Computed values

4H-SiC in P63mc, S migration by the vacancy mechanism, path: the lowest for long-range travel within one plane, on Si's site, paired with a vacancy of Si, charge -2 / HSE06 (remark: a rival form or path lies close; not checked against measurements) / lowest eigenvalue of the saddle-point elastic dipole tensor relative to the orientation-averaged ground state (positive for lattice expansion) -7.1 eV / middle eigenvalue of ΔP = P_saddle − ⟨P_ground state⟩, with ⟨ ⟩ the average over orientations (positive for lattice expansion) -4.5 eV / ΔP_max, largest principal elastic dipole of the transition state after subtracting the orientation-averaged ground-state dipole (positive for dilatation of the crystal) 15.7 eV
fcc Au, diffusion of the Pd_Au-V_Au complex, path: the lowest for long-range travel / PBEsol (remark: a rival form or path lies close; this method missed its lab check) / lowest eigenvalue of the saddle-point elastic dipole tensor relative to the orientation-averaged ground state (positive for lattice expansion) 1.3 eV / middle eigenvalue of ΔP = P_saddle − ⟨P_ground state⟩, with ⟨ ⟩ the average over orientations (positive for lattice expansion) 1.3 eV / ΔP_max, largest principal elastic dipole of the transition state after subtracting the orientation-averaged ground-state dipole (positive for dilatation of the crystal) 7.3 eV
m-HfO2, N_i migration, path: the lowest for long-range travel within one plane, charge +3 / PBEsol (remark: not checked against measurements) / lowest eigenvalue of the saddle-point elastic dipole tensor relative to the orientation-averaged ground state (positive for lattice expansion) 2.2 eV / middle eigenvalue of ΔP = P_saddle − ⟨P_ground state⟩, with ⟨ ⟩ the average over orientations (positive for lattice expansion) 6.3 eV / ΔP_max, largest principal elastic dipole of the transition state after subtracting the orientation-averaged ground-state dipole (positive for dilatation of the crystal) 14.5 eV
cubic BN in F-43m, Zr_i migration, path: the lowest for long-range travel, charge +2 / r2SCAN (remark: not checked against measurements) / lowest eigenvalue of the saddle-point elastic dipole tensor relative to the orientation-averaged ground state (positive for lattice expansion) -16.5 eV / middle eigenvalue of ΔP = P_saddle − ⟨P_ground state⟩, with ⟨ ⟩ the average over orientations (positive for lattice expansion) -5.3 eV / ΔP_max, largest principal elastic dipole of the transition state after subtracting the orientation-averaged ground-state dipole (positive for dilatation of the crystal) 10.5 eV
m-ZrO2, diffusion of the Nb_Zr-V_Zr complex, path: the lowest for long-range travel along one line, charge -3 / PBEsol (remark: a rival form or path lies close; not checked against measurements) / lowest eigenvalue of the saddle-point elastic dipole tensor relative to the orientation-averaged ground state (positive for lattice expansion) -7.7 eV / middle eigenvalue of ΔP = P_saddle − ⟨P_ground state⟩, with ⟨ ⟩ the average over orientations (positive for lattice expansion) 7.3 eV / ΔP_max, largest principal elastic dipole of the transition state after subtracting the orientation-averaged ground-state dipole (positive for dilatation of the crystal) 11.5 eV
monoclinic Ga2O3, diffusion of the Al_Ga-V_Ga complex, path: the lowest for long-range travel along one line, charge -3 / HSE06 (remark: depends on the cell's size; a rival form or path lies close; not checked against measurements) / lowest eigenvalue of the saddle-point elastic dipole tensor relative to the orientation-averaged ground state (positive for lattice expansion) -0.7 eV / middle eigenvalue of ΔP = P_saddle − ⟨P_ground state⟩, with ⟨ ⟩ the average over orientations (positive for lattice expansion) 11.7 eV / ΔP_max, largest principal elastic dipole of the transition state after subtracting the orientation-averaged ground-state dipole (positive for dilatation of the crystal) 15.0 eV
hexagonal La2O3, diffusion of the Mg_La-V_La complex, path: the lowest for long-range travel within one plane, charge -4 / PBEsol (remark: the pair may not be bound; a rival form or path lies close; not checked against measurements) / lowest eigenvalue of the saddle-point elastic dipole tensor relative to the orientation-averaged ground state (positive for lattice expansion) -6.3 eV / middle eigenvalue of ΔP = P_saddle − ⟨P_ground state⟩, with ⟨ ⟩ the average over orientations (positive for lattice expansion) -1.4 eV / ΔP_max, largest principal elastic dipole of the transition state after subtracting the orientation-averaged ground-state dipole (positive for dilatation of the crystal) 10.4 eV
hcp Ru in P63/mmc, N migration by the interstitial mechanism, path: the lowest for long-range travel along one line / RPBE (remark: a rival form or path lies close; the same calculation in PBEsol missed its lab check) / lowest eigenvalue of the saddle-point elastic dipole tensor relative to the orientation-averaged ground state (positive for lattice expansion) -6.3 eV / middle eigenvalue of ΔP = P_saddle − ⟨P_ground state⟩, with ⟨ ⟩ the average over orientations (positive for lattice expansion) 9.1 eV / ΔP_max, largest principal elastic dipole of the transition state after subtracting the orientation-averaged ground-state dipole (positive for dilatation of the crystal) 9.1 eV
C in Fd-3m, Sb migration by the interstitial mechanism, path: the lowest for long-range travel, charge 0 / HSE06 (remark: a rival form or path lies close; the same calculation in r2SCAN missed its lab check) / lowest eigenvalue of the saddle-point elastic dipole tensor relative to the orientation-averaged ground state (positive for lattice expansion) -41.9 eV / middle eigenvalue of ΔP = P_saddle − ⟨P_ground state⟩, with ⟨ ⟩ the average over orientations (positive for lattice expansion) -2.4 eV / ΔP_max, largest principal elastic dipole of the transition state after subtracting the orientation-averaged ground-state dipole (positive for dilatation of the crystal) 53.8 eV
zinc-blende GaAs in F-43m, Zn_i migration, path: the lowest for long-range travel, charge +2 / HSE06 (remark: the same calculation in r2SCAN missed its lab check) / lowest eigenvalue of the saddle-point elastic dipole tensor relative to the orientation-averaged ground state (positive for lattice expansion) -1.3 eV / middle eigenvalue of ΔP = P_saddle − ⟨P_ground state⟩, with ⟨ ⟩ the average over orientations (positive for lattice expansion) 0.5 eV / ΔP_max, largest principal elastic dipole of the transition state after subtracting the orientation-averaged ground-state dipole (positive for dilatation of the crystal) 0.5 eV
diamond-cubic Ge, Pt_i migration, path: the lowest for long-range travel, charge 0 / HSE06 (remark: the same calculation in r2SCAN missed its lab check) / lowest eigenvalue of the saddle-point elastic dipole tensor relative to the orientation-averaged ground state (positive for lattice expansion) -3.6 eV / middle eigenvalue of ΔP = P_saddle − ⟨P_ground state⟩, with ⟨ ⟩ the average over orientations (positive for lattice expansion) -1.0 eV / ΔP_max, largest principal elastic dipole of the transition state after subtracting the orientation-averaged ground-state dipole (positive for dilatation of the crystal) 1.2 eV
zinc-blende Si0.5Ge0.5 in F-43m, C_i migration, an ordered alloy, path: the lowest for long-range travel, charge 0 / r2SCAN (remark: not checked against measurements) / lowest eigenvalue of the saddle-point elastic dipole tensor relative to the orientation-averaged ground state (positive for lattice expansion) -10.3 eV / middle eigenvalue of ΔP = P_saddle − ⟨P_ground state⟩, with ⟨ ⟩ the average over orientations (positive for lattice expansion) -0.4 eV / ΔP_max, largest principal elastic dipole of the transition state after subtracting the orientation-averaged ground-state dipole (positive for dilatation of the crystal) 6.0 eV